DFT results

compound; case; method; result
TS3 of the aqueous Si(NH2)2F-NHSiH3 + H3PO4 reaction (Si–N cleavage, cluster model of SiN_x); "1 further explicit water, etchant at 1 mol/L, associative path; at this point: Si-O forms"; B3LYP-D4/C-PCM; "Si(central)–N(leaving) bond length 1.702 Å; magnitude of the unstable-mode frequency 72 1/cm; Si-O distance (forming bond) 3.025 Å; attack angle relative to the bond to the leaving group 174 degrees"
first saddle point on the pathway for aqueous-phase Si–N cleavage by H3PO4 in a Si(NH2)(OH)2–NH2 cluster representing silicon nitride; "3 further explicit waters, etchant at 1 mol/L, associative path; at this point: Si-O forms"; B3LYP-D4/C-PCM; "Si(central)–N(leaving) bond length 1.854 Å; magnitude of the unstable-mode frequency 89 1/cm; Si-O distance (forming bond) 2.698 Å; attack angle relative to the bond to the leaving group 169 degrees"
first intermediate in the aqueous cleavage of the Si-N bond of Si(NH2)2F-NHSiH3 (a cluster model of silicon nitride) by acid hydrolysis with H3O⁺; "4 further explicit waters, etchant at 1 mol/L, associative path; at this point: adduct"; B3LYP-D4/C-PCM; "Si(central)–N(leaving) bond length 1.719 Å; Si-O bond length (entering group) 1.755 Å; angle of the new bond relative to the bond to the leaving group 117 degrees"
fifth transition state in the aqueous cleavage of the Si-N bond of Si(NH2)2F-NHSiH3 (a cluster model of silicon nitride) by water; "4 further explicit waters, in pure water, associative path; at this point: H transfer"; B3LYP-D4/C-PCM; "Si(central)–N(leaving) bond length 2.012 Å; magnitude of the unstable-mode frequency 672 1/cm"
third intermediate in the aqueous cleavage of the Si-N bond of Si(NH2)3-NHSiH3 (a cluster model of silicon nitride) by H3PO4 with H3O⁺; "3 further explicit waters, etchant at 1 mol/L, its parts already together, associative path; at this point: adduct"; B3LYP-D4/C-PCM; Si(central)–N(leaving) bond length 1.763 Å
third intermediate in the aqueous cleavage of the Si-N bond of Si(NH2)2F-N(SiH3)2 (a cluster model of silicon nitride) by water (helped by H3PO4); "3 further explicit waters, etchant at 1 mol/L, associative path; at this point: adduct"; B3LYP-D4/C-PCM; "Si(central)–N(leaving) bond length 1.737 Å; Si-O bond length (entering group) 1.647 Å; angle of the new bond relative to the bond to the leaving group 116 degrees"
third intermediate in the aqueous cleavage of the Si-N bond of Si(CH3)(NH2)2-NHSiH3 (a cluster model of SiCN) by water; "3 further explicit waters, in pure water, associative path; at this point: adduct"; B3LYP-D4/C-PCM; "Si(central)–N(leaving) bond length 2.111 Å; Si-O bond length (entering group) 1.608 Å; angle of the new bond relative to the bond to the leaving group 89 degrees"
third transition state in the aqueous cleavage of the Si-N bond of SiCl(OH)2-NHSiH3 (a cluster model of nitride with leftover Cl) by acid hydrolysis with H3O⁺; "3 further explicit waters, etchant at 1 mol/L, associative path; at this point: Si-N breaks"; B3LYP-D4/C-PCM; "Si(central)–N(leaving) bond length 2.666 Å; magnitude of the unstable-mode frequency 114 1/cm"